Simulation summary

1. gas-phase protolysis Ru(dmpd)2 + HCl → Ru(dmpd)Cl + Hdmpd, Hdmpd: 2,4-dimethyl-1,3-pentadiene, dmpd: 2,4-dimethylpentadienyl: r²SCAN-D4//ωB97X-D3(BJ) (remark: the same calculation in ωB97M-V missed its lab check on activation energies) enthalpy of the singlet transition state for step 1 of 2 relative to the separated reactants at 298 K 15.5 kJ/mol
2. gas-phase reaction HfCp2Cl2 + SiH(OSiH3)3 → HfHCp2Cl + SiCl(OSiH3)3, second reactant: a molecular model of a hydride; surface modeled: silica: PBE0-D3(BJ)//ωB97X-D3(BJ) (remark: not checked against measurements; part of the path wasn't followed, so the barrier may be higher) enthalpy change from the separated reactants to the singlet activated complex at 298 K 77.0 kJ/mol
3. reaction CpNi(C3H5)(g) + AlH(CH₃)₂(g) → CpNiH(g) + Al(CH₂CHCH₂)(CH₃)₂(g): ωB97M-V//ωB97X-D3(BJ) (remark: not checked against measurements; spin-contaminated) enthalpy of the singlet transition state for step 1 of 2 relative to the separated reactants at 298 K 5.7 kJ/mol
4. gas-phase reaction WF6 + Si(OCH3)(OSiH3)3 → W(CH3O)F5 + SiF(OSiH3)3, second reactant: a molecular model of a methoxy group; surface modeled: silica: PW6B95-D3(BJ)//ωB97X-D3(BJ) (remark: not checked against measurements; part of the path wasn't followed, so the barrier may be higher) enthalpy change from the separated reactants to the singlet activated complex at 298 K 40.2 kJ/mol
5. gas-phase ligand exchange Ru(EtCp)(dmpd) + Al(CH3)3 → Ru(EtCp)(CH3) + Al(dmpd)(CH3)2, dmpd: 2,4-dimethylpentadienyl: r²SCAN-D4//ωB97X-D3(BJ) (remark: not checked against measurements) enthalpy of the singlet transition state for step 1 of 2 relative to the separated reactants at 298 K 60.6 kJ/mol
6. gas-phase oxidative addition Ru(C2H5)Cp(CO) + CH4 → RuH(C2H5)(CH3)Cp(CO): PW6B95-D3(BJ)//ωB97X-D3(BJ) (remark: the same calculation in ωB97M-V missed its lab check on activation energies; a lower saddle may exist) enthalpy of the singlet transition state for step 1 of 2 relative to the separated reactants at 298 K 58.3 kJ/mol
7. gas-phase reaction HN(CH3)2 + SiCl(OSiH3)3 → HCl + Si(OSiH3)3(N(CH3)2), second reactant: a molecular model of a chloride; surface modeled: silica: PBE0-D3(BJ)//ωB97X-D3(BJ) (remark: not checked against measurements) enthalpy of the singlet transition state for step 1 of 2 relative to the separated reactants at 298 K -1.1 kJ/mol
8. gas-phase formation of MoHF₅ and AlH₂F from MoF₆ and AlH₃ via ligand exchange: PW6B95-D3(BJ)//ωB97X-D3(BJ) (remark: not checked against measurements) enthalpy of the singlet transition state for step 1 of 2 relative to the separated reactants at 298 K -9.8 kJ/mol